{"compound": "KAu₂", "space_group": "P6/mmm, #191", "method": "r2SCAN", "magnetic moment per atom [μB per atom]": 0.00}
{"compound": "AlReO2F4", "space_group": "P4/mmm", "method": "r2SCAN+rVV10", "formation energy from the elements [eV/atom]": -2.85}
{"compound": "Bi₅F", "space_group": "I4̄m2, #119", "method": "r2SCAN+rVV10", "mass density [g/cm^3]": 10.04, "energy relative to the most stable decomposition products [meV per atom]": 214, "cohesive energy per atom [eV/atom]": 2.65, "density of states at the Fermi level [per eV per atom]": 0.40}
{"compound": "BaGaGe", "space_group": "P6̄m2, #187", "method": "r2SCAN", "formation energy from the elements [eV/atom]": -0.64}
{"compound": "Li₅OBr₃", "space_group": "Immm, #71", "method": "PBEsol", "magnetic moment per atom [μB per atom]": 0.00}
{"compound": "LaZn₂Al₂", "space_group": "I4/mmm, #139", "method": "r2SCAN", "ħω_p (minimum over directions) [eV]": 3.78, "largest principal value of the plasma frequency tensor [eV]": 5.17, "r.m.s. velocity on the Fermi surface [10⁵ m/s]": 7.57, "ρλ figure of merit [10⁻¹⁶ Ω m²]": 17.6, "resistivity–mean free path product along the most favorable axis [10⁻¹⁶ Ω m²]": 15.8, "highest ρλ among the transport axes [10⁻¹⁶ Ω m²]": 22.7}
{"compound": "Na4ZrTi4O12", "space_group": "P-3", "method": "r2SCAN", "atomic volume [Å^3/atom]": 11.6}
{"compound": "NdZnPO", "space_group": "R-3m", "system": "temperature: 600, doping: 20", "method": "a constant relaxation time in r2SCAN with spin-orbit coupling", "S (n-type, 10²⁰ cm⁻³, 600 K, constant τ) [μV K⁻¹]": -294, "S (p-type, 10²⁰ cm⁻³, 600 K, constant τ) [μV K⁻¹]": 209}
{"compound": "Ta₂NSe₂", "space_group": "P3̄m1, #164", "method": "r2SCAN", "r.m.s. velocity on the Fermi surface [10⁵ m/s]": 5.80, "average plasma frequency parallel to the layers calculated with r2SCAN [eV]": 4.74}
{"compound": "YTl₃O", "space_group": "P4/nmm, #129", "method": "r2SCAN+rVV10", "atomic volume [Å^3/atom]": 23.9}
{"compound": "ZrNiPt2", "space_group": "P4/mmm", "method": "r2SCAN", "mass density [g/cm^3]": 14.72, "energy relative to the most stable decomposition products [meV per atom]": 3, "cohesive energy per atom [eV/atom]": 6.34, "density of states at the Fermi level [per eV per atom]": 0.18}
{"compound": "Ga", "space_group": "Imma", "method": "r2SCAN", "magnetic moment per atom [μB per atom]": 0.00}
{"compound": "ordered Cs₀.₅Rb₀.₂₅K₀.₂₅Cl", "space_group": "P4/mmm, #123", "method": "r2SCAN+rVV10", "atomic volume [Å^3/atom]": 31.3}
{"compound": "Ca₄Pd₇Ge₆", "space_group": "I4/mmm, #139", "method": "r2SCAN", "magnetic moment per atom [μB per atom]": 0.00}
{"compound": "Sc(CN2)F", "space_group": "Pmmm", "method": "HSE06, of the electrons alone, at long wavelengths", "Δn": 0.670, "index of refraction (n)": 1.824}
{"compound": "K₂Na(SCN)₃", "space_group": "R3c, #161", "method": "r2SCAN, of the electrons alone, at long wavelengths", "index of refraction (n)": 1.579, "Δn": 0.153}
{"compound": "RbNa2", "space_group": "Imma", "method": "r2SCAN", "atomic volume [Å^3/atom]": 55.7}
{"compound": "CsScSnSe₄", "space_group": "Pmma, #51", "method": "r2SCAN+rVV10", "magnetic moment per atom [μB per atom]": 0.00}
{"compound": "ordered BiI₂.₅Cl₀.₅", "space_group": "Cm, #8", "method": "r2SCAN+rVV10", "formation energy from the elements [eV/atom]": -0.59}
{"compound": "Au₄Zn₃Bi₂", "space_group": "I4/mmm, #139", "method": "r2SCAN+rVV10", "formation energy from the elements [eV/atom]": -0.09}
{"compound": "PbGaI₅", "space_group": "I4̄, #82", "method": "HSE06", "computed band gap E_g [eV]": 2.43}
{"compound": "KNi₃GaS₂", "space_group": "R3̄m, #166", "method": "r2SCAN", "formation energy from the elements [eV/atom]": -0.59}
{"compound": "Cu5Sn", "space_group": "R32", "method": "PBE", "computed band gap E_g [eV]": 0.00, "measured": "Cu5Sn (phase not stated): band gap 0 eV (metallic, no gap)"}
{"compound": "Cu2Ga2Se3S", "space_group": "C2", "method": "HSE06", "formation energy from the elements [eV/atom]": -0.66}